When NbRe2Rh5 [Pmmn] (reaction: uptake_S) is calculated with the RPA on a reaction (on r²SCAN's orbitals), the energy released on reaction with solid S (RPA) is 0.98 eV per S atom.
We ran the RPA on a reaction (on r²SCAN's orbitals) on Co2 Si1 [Pnma] (reaction: uptake_S) and found that its energy released on reaction with solid S (RPA) is 0.89 eV per S atom.
When NiPdGe [Pnma] is calculated with the RPA on a reaction (on r²SCAN's orbitals), the energy released on reaction with solid S (RPA) is 0.58 eV per S atom.
When Ni2 Te3 Zr1 [P2₁/m] is calculated with the RPA on a reaction (on r²SCAN's orbitals), the energy released on reaction with solid S (RPA) is 1.49 eV per S atom.
When Ir1 Ni1 [R3̄m] is calculated with the RPA on a reaction (on r²SCAN's orbitals), the energy released on reaction with solid S (RPA) is 0.83 eV per S atom.
We ran the RPA on a reaction (on r²SCAN's orbitals) on Rh3 Te8 [R3̄] (reaction: uptake_S) and found that its energy released on reaction with solid S (RPA) is 0.06 eV per S atom.
When B20 CoSi [P2₁3] (reaction: uptake_S) is calculated with the RPA on a reaction (on r²SCAN's orbitals, with some energies from r²SCAN) (remark: with the correction of another form of a product), the energy released on reaction with solid S (RPA) is 0.73 eV per S atom.